Task: estimate the rVV10 result for a neutral Se-on-Pd antisite in orthorhombic PdSe2 (Pbca) (24-atom cell, Se-rich).
Answer: formation energy 1.11 eV